Simulation summary

According to SevenNet-l3i5 (machine-learned potential), LaAgO3 (Pm-3m) has a heat of formation of -1.47 eV/atom. At the PET-MAD-S 1.6+D3(BJ) (machine-learned potential) level, C₇H₃F₂Sb (P2₁/m) shows a heat of formation of -0.12 eV/atom. At the r2SCAN+rVV10 level, MnOs₆Ga (P6̄m2) shows a heat of formation of 0.23 eV/atom. At the DFT-r2SCAN level, Ca2In6SiGe (Amm2) shows a heat of formation of -0.18 eV/atom.